DFT results

InGaZnO4 in a low-density amorphous state at 4.75 g/cm³, Zn atom (bonded to 4 O; to 3 O without the defect; 3.01 Å from the defect) at interstitial H (charge +1; as a hydroxyl; nearest metals In at 2.6 Å, In at 2.7 Å, Zn at 3.0 Å, Zn at 3.6 Å and Zn at 3.8 Å); HSE06 on r2SCAN geometries (remark: such values missed their lab check; a learned potential made the glass); quadrupole coupling C_Q of ⁶⁷Zn: -48.4 MHz
amorphous indium gallium zinc oxide with an atomic ratio of In:Ga:Zn = 3:1:2, Zn atom (bonded to 4 O; 3.94 Å from the defect) at interstitial H (charge -1; as a hydroxyl; nearest metals Ga at 2.3 Å, In at 2.7 Å, In at 2.7 Å, Zn at 3.1 Å and In at 3.2 Å); LAK on r2SCAN geometries (remark: such values missed their lab check; a learned potential made the glass; metals trap two of the electrons, and in HSE06 such forms are almost never as stable as charge +1; includes a lasting rearrangement of the glass; the sign means little, as η is near 1); quadrupole coupling C_Q of ⁶⁷Zn: 20.9 MHz